Computed values

elementary step AlHF* + * → AlF* + H* on Pt(111) / optB88-vdW//rev-vdW-DF2 (remark: the same calculation in rev-vdW-DF2 missed its lab check; the saddle is mainly another motion than the bond's breaking) / activation barrier from the adsorbed reactant 0.08 eV
Al(C2H5)Cl2* dissociating to AlCl2* + C2H5* on Al/Cu-terminated θ-CuAl2 (101) / rev-vdW-DF2 (remark: this method missed its lab check) / activation barrier from the adsorbed reactant 0.81 eV / energy of the transition state relative to the gas-phase reactant -0.69 eV
SiH$_{2}$OCH(CH$_{3}$)$_{2}$(ads) → SiHOCH(CH$_{3}$)$_{2}$(ads) + H(ads) on Ti$_{5}$Si$_{3}$(0001) with mixed Si/Ti termination / optB88-vdW//rev-vdW-DF2 (remark: the same calculation in rev-vdW-DF2 missed its lab check; the program warned about an electronic state; the barrier may be too low, as DFT didn't follow the whole path) / activation barrier from the adsorbed reactant 0.75 eV
reaction Ni(CH2CHCH2)(Cp)* → Ni(Cp)* + CH2CHCH2* on Ni-terminated δ-Ni2Si(100) (axes b < a < c) precovered with 7.6 H per nm², slab area 1.05 × 10⁻¹⁴ cm² per cell / rev-vdW-DF2 (remark: this method missed its lab check on clean surfaces' barriers; the layer rearranges into a higher form than its reference, and a lower one may exist; an adsorbate's ring lies on the surface, and has nearly left its metal; close to its periodic image, so may depend on the cell's size; a lower path may have been missed; only an estimate, as no saddle converged) / activation barrier from the adsorbed reactant 0.53 eV
splitting of chemisorbed HN(CH$_{3}$)$_{2}$ into adsorbed N(CH$_{3}$)$_{2}$ and a hydrogen adatom on Al-terminated Ni$_{2}$Al$_{3}$(10$\bar{1}$1) / optB88-vdW//rev-vdW-DF2 (remark: the same calculation in rev-vdW-DF2 missed its lab check) / activation barrier from the adsorbed reactant 0.75 eV / energy of the transition state relative to the gas-phase reactant -0.62 eV
the reaction Ru(cymene)(chd)* → Ru(cyclo[C(C(CH3)2)CHCHC(CH3)CHCH])(chd)* + H* on Ru(0001) precovered with 7.5 O per nm², 1.59 nm² cell, chd: 1,3-cyclohexadiene, cymene: p-cymene / optB88-vdW//rev-vdW-DF2 (remark: the same calculation in rev-vdW-DF2 missed its lab check on clean surfaces' barriers; includes a transfer of charge that depends on the cell, and is probably overstated) / activation barrier from the adsorbed reactant 0.75 eV
reaction MoH2Cp2* → MoHCp2* + H* on Si-terminated tetragonal MoSi2(112) precovered with 7.3 H per nm², slab area 1.65 × 10⁻¹⁴ cm² per cell / r²SCAN+rVV10//rev-vdW-DF2 (remark: the same calculation in rev-vdW-DF2 missed its lab check on clean surfaces' barriers; the surface itself rearranges) / activation barrier from the adsorbed reactant 0.71 eV
SiH$_{3}$CH$_{3}$* dissociation into CH$_{3}$* and SiH$_{3}$* on the Co/Si-terminated CoSi$_{2}$(110) surface / r²SCAN+rVV10//rev-vdW-DF2 (remark: the same calculation in rev-vdW-DF2 missed its lab check; it probably has a faster way to split; only an estimate, as no saddle converged) / activation barrier from the adsorbed reactant 0.58 eV / energy of the transition state relative to the gas-phase reactant 0.23 eV
reaction Rh(EtCp)(chd)* → Rh(chd)* + (EtCp)* on Rh(211) precovered with 7.9 O per nm², 1.78 nm² cell, chd: 1,3-cyclohexadiene / rev-vdW-DF2 (remark: this method missed its lab check on clean surfaces' barriers; the layer rearranges into a higher form than its reference, and a lower one may exist; an adsorbate's ring lies on the surface, and has nearly left its metal; a lower path may have been missed) / activation barrier from the adsorbed reactant 0.63 eV
HCHO(ads) → HCO(ads) + H(ads) on Al/Cu-terminated η2-CuAl(001) in the b < c < a axis setting / optB88-vdW//rev-vdW-DF2 (remark: the same calculation in rev-vdW-DF2 missed its lab check) / activation barrier from the adsorbed reactant 0.83 eV / energy of the transition state relative to the gas-phase reactant -1.48 eV
splitting of chemisorbed Al(CH$_{2}$CHCH$_{2}$)I into adsorbed Al(CH$_{2}$CHCH$_{2}$) and an iodine adatom on Al-terminated NiAl(100) / RPBE//rev-vdW-DF2 / activation barrier from the adsorbed reactant 0.13 eV
reaction Ni(EtCp)2* → Ni(EtCp)* + (EtCp)* on Ni/Si-terminated NiSi(111) precovered with 2.6 N(CH3)2 per nm², slab area 1.54 × 10⁻¹⁴ cm² per cell / RPBE//rev-vdW-DF2 (remark: a lower path may have been missed; only an estimate, as no saddle converged; the reactant is unbound in this method, so this means little) / activation barrier from the adsorbed reactant 1.37 eV
the reaction CN* → C* + N* on Ir(111) precovered with 5.8 N per nm², 1.03 nm² cell / r²SCAN+rVV10//rev-vdW-DF2 (remark: the same calculation in rev-vdW-DF2 missed its lab check on clean surfaces' barriers; the barrier may be too high, as the path starts above the reactants' lowest state) / activation barrier from the adsorbed reactant 2.81 eV / reverse activation barrier from the separately adsorbed products 1.69 eV / energy of the transition state less that on the clean surface, both relative to the gas 1.63 eV
reaction Ru(EtCp)2* → Ru(cyclo[C(CHCH3)CHCHCHCH])(EtCp)* + H* on Al-terminated RuAl(100) precovered with 4.3 C2H5 per nm², slab area 1.61 × 10⁻¹⁴ cm² per cell / optB88-vdW//rev-vdW-DF2 (remark: the same calculation in rev-vdW-DF2 missed its lab check on clean surfaces' barriers) / activation barrier from the adsorbed reactant 1.77 eV / energy of the transition state relative to the gas-phase reactant 0.89 eV / energy of the transition state less that on the clean surface, both relative to the gas 0.50 eV
the reaction SiH4* → SiH3* + H* on Si-terminated Mo3Si(110) precovered with 3.7 N(CH3)2 per nm², 1.35 nm² cell / rev-vdW-DF2 (remark: this method missed its lab check on clean surfaces' barriers; the layer rearranges into a higher form than its reference, and a lower one may exist; the search may have missed a lower arrangement of the layer) / activation barrier from the adsorbed reactant 0.35 eV / reverse activation barrier from the separately adsorbed products 0.05 eV / energy of the transition state relative to the gas-phase reactant -0.68 eV / energy of the transition state less that on the clean surface, both relative to the gas 0.52 eV
the reaction Hf(HI)NI* → HfNI* + HI* on Hf/N-terminated HfN(100) / rev-vdW-DF2 (remark: this method missed its lab check; a lower path, on which other bonds change too, may exist; freeing the products takes more than this barrier; the saddle is mainly another motion than the bond's breaking; a reactant or product has no intact minimum) / activation barrier from the adsorbed reactant 0.32 eV
reaction RhCl(CO)2* → Rh(CO)2* + Cl* on Si-terminated MnP-type RhSi(011) (axes b < a < c) precovered with 7.6 CH3 per nm², slab area 1.58 × 10⁻¹⁴ cm² per cell / optB88-vdW//rev-vdW-DF2 (remark: the same calculation in rev-vdW-DF2 missed its lab check on clean surfaces' barriers; the surface itself rearranges; the layer rearranges into a higher form than its reference, and a lower one may exist; the barrier may be too high, as the path starts above the reactants' lowest state; the search may have missed a lower arrangement of the layer) / activation barrier from the adsorbed reactant 0.56 eV
N(CH$_{3}$)$_{2}$ ligand loss, Mo((CH$_{3}$)$_{3}$CN)2(N(CH$_{3}$)$_{2}$)2(ads) → Mo((CH$_{3}$)$_{3}$CN)2(N(CH$_{3}$)$_{2}$)(ads) + N(CH$_{3}$)$_{2}$(ads), on Mo(321) with 16.2 B atoms/nm² preadsorbed, slab area 1.67 × 10⁻¹⁴ cm² per cell / RPBE//rev-vdW-DF2 (remark: an adsorbed state may be short-lived) / activation barrier from the adsorbed reactant 0.19 eV
Rh(PF$_{3}$)* dissociation to Rh* + PF$_{3}$* on the Al/Rh-terminated (110) surface of RhAl with a precoverage of 4.0 Al(CH$_{3}$) per nm², slab area 1.01 × 10⁻¹⁴ cm² per cell / RPBE//rev-vdW-DF2 / activation barrier from the adsorbed reactant 1.08 eV / reverse activation barrier from the separately adsorbed products 1.25 eV / energy of the transition state less that on the clean surface, both relative to the gas -0.92 eV
splitting of chemisorbed MoOBr$_{3}$ into adsorbed MoBr$_{3}$ and an oxygen adatom on Si-terminated Mo$_{5}$Si$_{3}$(110) / rev-vdW-DF2 (remark: this method missed its lab check) / activation barrier from the adsorbed reactant 0.25 eV
reaction Al(CH$_{3}$)$_{3}$I* → Al(CH$_{3}$)$_{3}$* + I* on Al-terminated D023-ZrAl$_{3}$(110) / rev-vdW-DF2 (remark: this method missed its lab check; an adsorbate has partly split; only an estimate, as no saddle converged) / activation barrier from the adsorbed reactant 0.13 eV
SiH$_{4}$* → SiH$_{3}$* + H* on a CoSi(100) slab (Co/Si-terminated) with a preadsorbed EtCp coverage of 1.9 nm⁻², slab area 1.56 × 10⁻¹⁴ cm² per cell / rev-vdW-DF2 (remark: this method missed its lab check on clean surfaces' barriers; it may split as it lands; the saddle has no imaginary mode on a rigid slab; the saddle is mainly another motion than the bond's breaking) / activation barrier from the adsorbed reactant 0.10 eV
the reaction SiH3N(CH3)2* → SiH2N(CH3)2* + H* on Si-terminated TaSi2(10-12) precovered with 6.5 I per nm², 1.53 nm² cell / rev-vdW-DF2 (remark: this method missed its lab check on clean surfaces' barriers; the surface itself rearranges; an adsorbed state may be short-lived; it may split as it lands; the search may have missed a lower arrangement of the layer) / activation barrier from the adsorbed reactant 1.73 eV
elementary reaction cyclo[C(CH$_{3}$)(SiI)CHCHCHCH]_ads → cyclo[C(CH$_{3}$)(Si)CHCHCHCH]_ads + I_ads over Si-terminated ZrSi$_{2}$(021) (axis setting c < a < b) / r²SCAN+rVV10//rev-vdW-DF2 (remark: the same calculation in rev-vdW-DF2 missed its lab check) / activation barrier from the adsorbed reactant 0.35 eV
splitting of surface-bound Si$_{3}$H$_{8}$ into adsorbed SiH$_{3}$SiH$_{2}$SiH$_{2}$ and one hydrogen adatom on the silicon-terminated (111) face of NiSi$_{2}$ precovered with 15.6 nickel atoms per square nanometer, slab area 1.15 × 10⁻¹⁴ cm² per cell / r²SCAN+rVV10//rev-vdW-DF2 (remark: the same calculation in rev-vdW-DF2 missed its lab check on clean surfaces' barriers; an adsorbate has partly split; it may split as it lands) / activation barrier from the adsorbed reactant 0.27 eV
reaction HCl* → Cl* + H* on Ru/Si-terminated CsCl-type RuSi(110) precovered with 6.2 P per nm², slab area 0.97 × 10⁻¹⁴ cm² per cell / RPBE//rev-vdW-DF2 / activation barrier from the adsorbed reactant 0.44 eV / energy of the transition state relative to the gas-phase reactant 0.54 eV